monoclinic PtI2Br (space group C2/c)
functional: r²SCAN
energy of mixing from PtI3 and PtBr3 in the C2/c structure: 25.54 meV/atom